First-principles data

Q: What does MACE-MPA-0 (machine-learned potential) give for AlPbSb (P-3m1) (remark: doubtful: it relaxed to a cell whose proportions differ from the given one's by over 8%)?
A: The GH is 8.49 GPa, the modulus of elasticity (Hill average) is 23.84 GPa, the elastic modulus C11 is 57.27 GPa, the elastic modulus C12 is 31.67 GPa, the elastic modulus C13 is 35.25 GPa and the elastic modulus C33 is 53.13 GPa.